DFT results

compound & symmetry & theory & electron band mass [m₀] \\
\hline
MgCd₂PbO₄ & Amm2, #38 & PBEsol+D3 & 0.70 \\